Simulation summary

r2SCAN gives tetragonal AlInP₂ [P4̄m2] a theoretical density of 3.68 g/cm3, an E_hull (compound itself excluded from the hull) of 14 meV/atom and a cohesive energy of 3.74 eV atom⁻¹. r2SCAN predicts that tetragonal HfMg₂Sc₂ [I4/mmm] has a theoretical density of 4.54 g/cm3, an E_hull (compound itself excluded from the hull) of 0 meV/atom and an electronic DOS g(EF) of 0.73 per eV per atom. r2SCAN gives ZnSc6S4 [C2/m] a theoretical density of 3.65 g/cm3, an E_hull (compound itself excluded from the hull) of 85 meV/atom, a cohesive energy of 4.95 eV atom⁻¹ and an electronic DOS g(EF) of 0.47 per eV per atom. r2SCAN+rVV10 predicts that monoclinic Ba₂O₅Te [C2/c] has a theoretical density of 6.36 g/cm3, an E_hull (compound itself excluded from the hull) of 40 meV/atom and a cohesive energy of 4.99 eV atom⁻¹. r2SCAN+rVV10 gives orthorhombic Cs₂H₄Mg [Pnma] a theoretical density of 3.10 g/cm3, an E_hull (compound itself excluded from the hull) of 13 meV/atom and a cohesive energy of 2.17 eV atom⁻¹. r2SCANh predicts that monoclinic Ca₂DyO₆Ta [P2₁/c] has a theoretical density of 6.63 g/cm3 and an E_hull (compound itself excluded from the hull) of 3 meV/atom. r2SCAN+rVV10 predicts that monoclinic As₂BaP [C2/m] has a theoretical density of 4.95 g/cm3, an E_hull (compound itself excluded from the hull) of 11 meV/atom and a cohesive energy of 3.78 eV atom⁻¹. r2SCAN predicts that fcc Sm has a theoretical density of 7.37 g/cm3 and an electronic DOS g(EF) of 1.24 per eV per atom. Experimentally, Sm (α, R-3m) has a density of 7520 kg/m³ (293 K).